Computed values

Task: estimate the RPBE on r²SCAN geometries result for vacancy-mediated migration of Bi in titanium trialuminide (TiAl3) (I4/mmm, no. 139) (Al sublattice, paired with V_Al, rich limits at the elemental references or the onset of spontaneous vacancy formation, other compounds not considered) (remark: the same calculation in r2SCAN missed its lab check; an upper bound; diffusion in real samples may be far faster).
Answer: activation energy for diffusion including vacancy formation in the titanium-rich limit 2.24 eV and activation energy for diffusion including vacancy formation in the aluminum-rich limit 2.76 eV

Q: What does transition-state theory with Eckart tunneling on PW6B95-D3(BJ)//ωB97X-D3(BJ) give for the vapor-phase ligand metathesis of SnH(CH3)3 with BH3 giving SnH2(CH3)2 and BH2CH3 (remark: not checked against measurements)?
A: The log10 rate constant (cm3 molecule-1 s-1, 100 °C, high-P limit) is -16.2, the log10 rate constant (cm3 molecule-1 s-1, 200 °C, high-P limit) is -15.5, the log10 rate constant (cm3 molecule-1 s-1, 300 °C, high-P limit) is -15.0 and the log10 rate constant (cm3 molecule-1 s-1, 400 °C, high-P limit) is -14.7.

Q: What does r²SCAN+rVV10 give for a two-layer ZrSSe on HfSe2 heterostructure in the AbC BaC stacking, with Se-Zr-S sequence from the bottom in the top layer (site order bottom to top, uppercase = anion, coherently strained layers) (remark: not checked against measurements)?
A: The E − E(AbC AcB) is -0.40 meV per unit cell, the interlayer spacing d (between the facing atomic planes) is 3.181 Å, the electrostatic potential difference (vacuum above minus vacuum below) is -22.2 mV, the interlayer shear mode (SM) frequency for rigid layers is 13.6 1/cm, the rigid-layer breathing mode frequency is 30.3 1/cm and the net number of electrons transferred per unit area from the lower layer to the upper layer is 2.42 ×10¹² cm⁻².

Q: What does ωB97M-V//ωB97X-D3(BJ) give for the gas-phase dissociation Y(iPr)Cl2⁻ → Y(iPr)Cl + Cl⁻ (remark: not checked against measurements)?
A: The 0 K dissociation energy is 2.81 eV.